Formula	Case	Theory	Remark	Result
Heusler Ag₂LiSn	(110) slab, 4.6 Å thin film	DFT-PBE	doubtful: it includes the strain energy of another functional's geometry	specific surface energy 0.57 J/m^2
VO₂ (vanadium oxide)	(100) thin film, ~11 Å thick, outermost O replaced by Se	DFT (LDA)	-	net spin moment 0.27 μ_B/atom